[PBEsol on r²SCAN+rVV10 geometries] Y_Hf–V_O complex at the 180° (110) domain wall in orthorhombic Pca2_1 Hf₀.₅Zr₀.₅O₂, wall reversing the tetragonal pattern but preserving polar-layer alignment, cations ordered in alternating c planes, one defect pair per 74 Å² of wall, overall charge +1, nonpolar parent-cell positions (0, 0, 0) and (0.25, -0.25, 0.25), oxygen site with 3-fold coordination (remark: not checked against measurements; uncorrected for its images' field, which can attract the wall): E_b to the domain wall (positive if attractive) = 0.918 eV, magnitude of the defect energy difference between the two domains = 0.000 eV
[HSE06 on r²SCAN+rVV10 geometries] Zn_Al at the 180° (10-10) domain wall in wurtzite AlN, zigzag inversion domain wall IDB*, defect charge -1, one defect in every 185 Å² of wall plane (remark: not checked against measurements; uncorrected for its images' field, which can attract the wall): E_b to the domain wall (positive if attractive) = 0.053 eV, magnitude of the defect energy difference between the two domains = 0.000 eV
[LDA on r²SCAN+rVV10 geometries] substitutional Ce_Hf defect at the (010) 180° domain wall of Pca2_1 Hf₀.₅Zr₀.₅O₂, tetragonal pattern preserved, polar layers aligned, layered cation ordering alternating along c, charge state 0, defect at (0, 0, 0) in the nonpolar parent cell, one defect per 53 Å² of wall area (remark: not checked against measurements; the wall slides freely from some places): E_b to the domain wall (positive if attractive) = 0.395 eV
[r²SCAN on r²SCAN+rVV10 geometries] substitutional Y_Hf defect at the (010) 180° domain wall of Pca2_1 HfO₂, with the tetragonal pattern reversed and the polar layers in register, which is locally Pbca, at -2% biaxial strain across the polar axis, charge -1, defect at (0, 0, 0) of the non-polar parent's cell, one defect per 52 Å² of wall (remark: not checked against measurements; uncorrected for its images' field, which can attract the wall): E_b to the domain wall (positive if attractive) = 0.035 eV, magnitude of the defect energy difference between the two domains = 0.001 eV